When a Be–C defect pair (Be(B)–C(N)) in cubic boron nitride (charge -1, spin 1/2, about C3v symmetry, nucleus: B with 4 N at 1.53 to 1.58 Å, 4.08 Å from the atom with the most spin, mean of 3 alike) is calculated with r²SCAN on HSE06 geometries (remark: in a test radical the isotropic part was over 25% off the all-electron value), the isotropic ¹¹B hyperfine coupling a is 3.83 MHz and the axial ¹¹B hyperfine coupling b (A∥ = a + 2b) is 1.01 MHz.